Computed values

ordered Cs0.2K0.8Br (Immm)
functional: r²SCAN+rVV10
formation energy: -2.0 eV/atom

Ta2AuZn (P4mm)
functional: r2SCAN meta-GGA
formation energy: -0.1 eV/atom

Cr2MnZnN (Amm2)
functional: r2SCAN meta-GGA
formation energy: -0.3 eV/atom

CaPd2In5 (Immm)
functional: r2SCAN meta-GGA
formation energy: -0.5 eV/atom

Rh2Ir3Cu (C2/c)
functional: r2SCAN meta-GGA
formation energy: 0.0 eV/atom

Sr2YAgCu2O7 (Ima2)
functional: r2SCAN meta-GGA
formation energy: -1.9 eV/atom

Ba2AgAu6Sn (C2/m)
functional: r2SCAN meta-GGA
formation energy: -0.5 eV/atom

HfRhGa2 (Cmcm)
functional: r2SCAN meta-GGA
formation energy: -0.7 eV/atom

RbPbI3 (Pnma)
functional: r²SCAN+rVV10
formation energy: -1.2 eV/atom

Mn2FePt5 (Cmmm)
functional: r2SCAN meta-GGA
formation energy: -0.5 eV/atom

La2Pd6Si (Immm)
functional: r2SCAN meta-GGA
formation energy: -0.9 eV/atom

Na2MgTe2 (Ibam)
functional: r²SCAN+rVV10
formation energy: -1.1 eV/atom

NiZrSe2 (P2/m)
functional: r2SCAN meta-GGA
formation energy: -1.1 eV/atom

Ba2MnAu3Sb4 (P-4m2)
functional: r²SCAN+rVV10
formation energy: -0.7 eV/atom

Sc4SiCBi (Cmcm)
functional: r2SCAN meta-GGA
formation energy: -0.8 eV/atom

RbTl2MoBr6 (P21/c)
functional: r²SCAN+U+rVV10
formation energy: -1.1 eV/atom

HfTiSi (P4/nmm)
functional: r2SCAN meta-GGA
formation energy: -0.8 eV/atom

Tl2Cu3PdF12 (C2)
functional: r2SCAN meta-GGA
formation energy: -1.8 eV/atom

Sr5Pd2 (C2/c)
functional: r2SCAN meta-GGA
formation energy: -0.4 eV/atom

Mg14TiVO16 (P4/mmm)
functional: r²SCAN+U
formation energy: -2.9 eV/atom

YNiRhGa2 (I-4m2)
functional: r2SCAN meta-GGA
formation energy: -0.7 eV/atom

CsPu(SO4)2 (R-3)
functional: r²SCAN+U
formation energy: -2.3 eV/atom

LaMn2Ni3 (P6/mmm)
functional: r2SCAN meta-GGA
formation energy: -0.2 eV/atom

HfNb2Zn6 (R-3m)
functional: r2SCAN meta-GGA
formation energy: -0.2 eV/atom